Sc3TaO7 (C2221), electrons
functional: HSE06 + spin-orbit coupling
peak relaxation-time-normalized power factor at 300 K: 9.2 ×10¹⁰ W/(m K² s)
peak relaxation-time-normalized power factor at 600 K: 18 ×10¹⁰ W/(m K² s)
peak relaxation-time-normalized power factor at 900 K: 21 ×10¹⁰ W/(m K² s)

monoclinic WF₅ (tungsten pentafluoride) (No. 15)
functional: r2SCAN+U+rVV10 and HSE06
static dielectric constant κ: 6.0

tetragonal Ba₃Cu₂Sc₂O₅S₂ (No. 139)
functional: DFT (r2SCAN)
per-axis rms displacement of Ba atoms from equilibrium at 298 K: 0.086 angstrom
per-axis rms displacement of Cu atoms from equilibrium at 298 K: 0.156 angstrom
per-axis rms displacement of Sc atoms from equilibrium at 298 K: 0.068 angstrom
per-axis rms displacement of O atoms from equilibrium at 298 K: 0.094 angstrom
per-axis rms displacement of S atoms from equilibrium at 298 K: 0.100 angstrom

Sr3CaTe4 (Cmmm), at 600 K
functional: r2SCAN+rVV10
100 × F_cubic/F_harmonic at classical thermal displacements: 28
percent of heat-carrying phonon scattering due to four-phonon processes: 20
percentage of lattice thermal conductivity from wave-like tunnelling: 7